formula	space group	case	theory	mean radial shift ⟨Δr⟩ of the defect's first neighbours (negative if inward) [Å]	largest displacement magnitude among host-lattice atoms [Å]
rhombohedral Ni2HfSrSb2	R3m	Sb(Hf)^{×}, 24-atom cell	DFT (PBEsol)	-0.010	0.090
TaNbRu6	P4/mmm	neutral Nb vacancy, 32-atom cell	DFT (PBEsol)	-0.086	0.115
monoclinic In4AsSb2P	Pm	v(In)^{×} (next to 1 P and 3 Sb), 32-atom cell	DFT (PBE)	-0.433	0.729
hexagonal GaInO3	-	v(Ga)^{×}, 30-atom cell	DFT (PBEsol)	0.111	0.118
orthorhombic Ta2AsP	Imm2	v(Ta)^{×} (next to 4 As and 2 P), 36-atom cell	DFT (PBE)	-0.068	0.086
anatase HfO2	-	v(O)^{×}, 30-atom cell	DFT (PBEsol)	-0.010	0.041
tetragonal PdPtFe2	I4/mmm	v(Pt)^{×}, 32-atom cell	DFT (PBEsol)	-0.039	0.072
hexagonal WMoSe4	P-6m2	v(W)^{×}, 24-atom cell	rev-vdW-DF2	-0.023	0.066
W2SSe3	Pmn21	neutral Se vacancy (site 2 of 3), 24-atom cell	r2SCAN+D3(BJ)	-0.080	0.132
trigonal GeSi4C5	P3m1	v(C)^{×} (site 1 of 5), 40-atom cell	DFT (PBEsol)	0.039	0.086
hexagonal MoW3S8	P-6m2	Mo(W)^{×} (site 2 of 2), 36-atom cell	rVV10	0.001	0.005
tetragonal NiCoHfSi2	I-4m2	v(Co)^{×}, 25-atom cell	DFT (PBEsol)	-0.185	0.186
triclinic TiHfSiGe	P1	Ti(Ge)^{×} (next to 4 Hf, 2 Si and 3 Ti), 32-atom cell	DFT (PBEsol)	0.015	0.079
hexagonal CuSrSb	P6_3/mmc	v(Sb)^{×}, 24-atom cell	r2SCAN meta-GGA	0.059	0.059
tetragonal SnSiO4	P-42_1m	v(O)^{×} (3-fold site), 24-atom cell	DFT (PBEsol)	-0.033	0.586
orthorhombic Cu3PS4	Pmn2_1	Cu(P)^{×}, 32-atom cell	DFT (PBE)	0.123	0.132
rhombohedral B2NP	R3m	B(N)^{×}, 28-atom cell	DFT (PBEsol)	0.059	0.077
TiN	-	v(Ti)^{×}, 32-atom cell	DFT (PBE)	0.041	0.062
L12 Pd3Ti	-	Ti(Pd)^{×}, 32-atom cell	DFT (PBEsol)	0.006	0.046
Rb2PbCl6	Fm-3m	neutral Rb vacancy, 36-atom cell	r2SCAN meta-GGA	0.079	0.079
orthorhombic TlCu2LaBa2O7	Pmm2	v(Cu)^{×}, 26-atom cell	DFT (PBEsol)	0.130	0.188
rhombohedral Ga3InP4	R3m	v(P)^{×} (site 1 of 4), 32-atom cell	DFT (PBE)	-0.068	0.321
In5AlAs6	P3m1	neutral As vacancy (site 3 of 6), 36-atom cell	r2SCAN meta-GGA	-0.114	0.818
cubic In4CdMgO8	F-43m	v(O)^{×} (next to 3 In and 1 Mg), 28-atom cell	DFT (PBEsol)	0.062	0.407